DFT results

When a neutral missing selenium atom (VSe) (site 2 of 5) in TeSe₅ in P1, #1 (30-atom cell, Se-rich) is calculated with PBEsol, the formation enthalpy is 1.15 eV.